Computed values

Calculations on the W-Ru-Ni compound WRu$_2$Ni (P4/mmm, tetragonal) with hybrid DFT (HSE06) yield a single-crystal elastic constant C13 of 268.6 GPa, a single-crystal elastic constant C33 of 472.1 GPa, a single-crystal elastic constant C44 of 226.7 GPa, an isotropic Poisson ratio (VRH) of 0.272, a longitudinal acoustic velocity (polycrystalline average) of 6.310 km s⁻¹ and an isotropic aggregate V$_S$ of 3.534 km s⁻¹.